Calculated properties

PBE+D3(BJ) predicts that an isolated sheet of Janus SnSSe in P3m1 (number of layers: 2) has a cleavage energy of 0.4 J/m².

GGA-PBEsol predicts that the neutral Va_Nb defect (5-fold site) in Nb4CN2 in I-4m2 (supercell size: 35 atoms) has a density of states within about 0.4 eV of the Fermi level of 0.447 states/eV per atom.